First-principles data

Task: estimate the r²SCAN+rVV10 result for the etch step (*Si)Si(OH)3 + HCl(g) → *SiH + SiCl(OH)3(g) (HCl breaking the last Si-Si back bond) on Si(111) surface with each topmost Si atom bonded to one H atom (1.15 nm² cell) (remark: its k-points omit Γ, so the gap may be too wide).
Answer: slab LUMO energy vs. vacuum after reaction, with any gas-phase product removed -3.62 eV